Computed values

1. ordered Mg0.5Hg0.5Se(102) surface in #122: DFT (r2SCAN) γ_surf 0.3 J/m2
2. BaPd2Sn in #59: r²SCAN+rVV10 compression modulus 56 GPa